According to r²SCAN+D3(BJ), purple plague (AuAl2) (space group Fm-3m) (uniaxial ε_[001] = +1.6%, ε⊥ = 0) has a calculated Eg of 0.00 eV. In experiments on unstrained AuAl2 (Fm-3m), the band gap is 0 eV (a metal, no gap).
According to RPBE, TiCu (space group P-6m2) (external pressure of 2.5 GPa) has a calculated Eg of 0.00 eV.
According to HSE06@PBE, InGa2AlAs4 (space group Cm) has a calculated Eg of 1.11 eV.
At the HSE06@PBE level, cubic perovskite yttrium orthoaluminate shows a calculated Eg of 4.72 eV.
According to PBE0@PBE, silver gallium telluride (AgGaTe2) (space group I-42d) has a calculated Eg of 1.76 eV. When it is measured, the band gap is 1.32 eV (chalcopyrite, direct).
At the GW (G0W0@PBE) level, magnesium oxide (MgO) (space group Fm-3m) (+4.5% (111) biaxial strain) shows a calculated Eg of 6.02 eV. When unstrained MgO (rock salt, Fm-3m) is measured, the band gap is 7.7 eV.
According to r²SCAN, NbPtNi (space group Imm2) (with the lattice vectors of VPtNi) has a calculated Eg of 0.00 eV.
At the GGA-PBEsol level, Ta2HfC3 (space group I4/mmm) shows a calculated Eg of 0.00 eV.